DFT results

According to r2SCAN, Mg$_3$NiGa$_3$ (space group No. 12) has an elastic constant (C46) of 0.9 GPa.

At the r2SCAN+rVV10 level, C5H6N2O2S (space group P-1) shows a field gradient Vzz (S) of 2.39 ×10²¹ V/m², a field gradient's asymmetry (S) of 0.47, a quadrupole coupling size (S) of 4.00 MHz and a highest NQR line (S) of 2.07 MHz.

According to r2SCAN, Er$_7$Au$_2$Te$_2$ (space group No. 12) has a net spin moment without 4f moments (with spin-orbit coupling) of 1.06 μB per formula unit.

At the r2SCAN level, VCr$_4$Mn$_5$ (space group No. 123) shows a permittivity at 633 nm (ε1) of 5.8 and a permittivity at 633 nm (ε2) of 13.

At the r2SCAN+rVV10 level, ZrBr$_2$Cl$_2$ (space group No. 13) shows a nearest neighbours (Zr–Br) of 2.48 Å and a nearest neighbours (Zr–Cl) of 2.50 Å.

According to r2SCAN, Y5In2Bi (space group I4/mcm) has a volume of 29.2 Å³ per atom.

According to r2SCAN+U, Ra$_3$MnO$_5$ (space group No. 140) has an energy above hull of 34 meV/atom, a density of 7.98 g/cm³ and a formation energy with spin-orbit coupling of -2.512 eV/atom.

According to r2SCAN, TiFe (space group Pm-3m) has a shear modulus of 117 GPa, a Young's modulus of 295 GPa, a Poisson ratio of 0.26, a density of 6.79 g/cm³, a hydrostatic bulk modulus of 207 GPa and a universal anisotropy index of 0.40. Measurements on it find a density of 6.5 g/cm³ (298 K, as-cast).

According to r2SCAN, RhCu6 (space group R-3m) has a reflectance (450 nm) of 61 %, a reflectance (550 nm) of 66 %, a reflectance (633 nm) of 69 % and a reflectance (650 nm) of 69 %.

At the r2SCAN level, Na$_3$Cd$_2$PtO$_6$ (space group No. 12) shows a resistivity times mean free path along worst axis of 77.9 ×10⁻¹⁶ Ω m² and a spin polarisation of current of -100 %.

At the r2SCAN level, TiRuTe (space group No. 216) shows a mean Bader basin volume (Ti) of 11.1 Å³, a mean Bader basin volume (Ru) of 20.4 Å³ and a mean Bader basin volume (Te) of 25.3 Å³.

At the r2SCAN+rVV10 shifted to the HSE06 gap level, C$_{10}$H$_{12}$MnN$_2$O$_6$ (space group No. 15) shows an onset of direct absorption at 1 per μm of 5.08 eV, a calculated onset above band gap of 0.08 eV, an onset of direct absorption at 10 per μm of 6.73 eV, a direct absorption at 589 nm of 0.00 per μm and an efficiency of an ideal solar cell 0.5 μm thick by direct absorption of 0.0 %.

At the r2SCAN level, YMg$_2$Cu$_4$ (space group No. 139) shows an elastic constant (C11) of 145 GPa, an elastic constant (C12) of 76.0 GPa, an elastic constant (C13) of 45.2 GPa, an elastic constant (C33) of 129 GPa, an elastic constant (C44) of 15.0 GPa and an elastic constant (C66) of 37.9 GPa.

At the r2SCAN+rVV10 shifted to the HSE06 gap level, C$_7$H$_7$ClCuNO$_2$ (space group No. 14) shows a refractive index at 589 nm (at 23° from a) of 1.67, a refractive index at 589 nm (at 16° from c) of 1.94 and a refractive index at 589 nm (along b) of 2.10.

According to r2SCAN, GaCr2Ti2S8 (space group Imm2) has a net magnetic moment of 0.53 μB per atom.

At the r2SCAN level, Sc$_2$Pd$_2$Al (space group No. 71) shows a bulk modulus of 117 GPa.

At the r2SCAN level, ScZr2Ni3Al3 (space group Amm2) shows a volume of 15.8 Å³ per atom.

According to r2SCAN, SrHf(PO4)2 (space group C2/m) has a distance to the next valence band of 0.13 eV.

According to r2SCAN, Am4Pd3Cu (space group Pmm2) has a sizes of spin moments (with spin-orbit coupling, Am) of 6.20 μB and a net spin moment (with spin-orbit coupling) of 27.34 μB per formula unit.

According to r2SCAN, CsMgAcF$_6$ (space group No. 74) has an energy above hull of 77 meV/atom, a cohesive energy of 5.15 eV/atom, a density of 5.10 g/cm³ and a formation energy with spin-orbit coupling of -3.902 eV/atom.

According to r2SCAN+rVV10, Cs$_2$PbGeCl$_6$ (space group No. 225) has an energy above hull of 23 meV/atom, a cohesive energy of 3.35 eV/atom, a density of 3.94 g/cm³ and a formation energy with spin-orbit coupling of -1.665 eV/atom.

According to r2SCAN, Ti$_6$InGe (space group No. 38) has a states at the Fermi level per eV per atom of its element (Ti 3d) of 0.95, a states at the Fermi level per eV per atom of its element (In 5s) of 0.009, a states at the Fermi level per eV per atom of its element (In 5p) of 0.32, a states at the Fermi level per eV per atom of its element (Ge 4s) of 0.010 and a states at the Fermi level per eV per atom of its element (Ge 4p) of 0.16.

At the r2SCAN+rVV10 level, Ba3Zn2Sb4 (space group C2/m) shows a field gradient Vzz (Zn) of -0.98 ×10²¹ V/m², a field gradient's asymmetry (Zn) of 1, a quadrupole coupling size (Zn) of 2.88 MHz and a highest NQR line (Zn) of 0.762 MHz.

According to r2SCAN, YCu$_3$ (space group No. 59) has an interband ε2 (3 eV) of 8.1 and an interband ε2 (5 eV) of 5.7.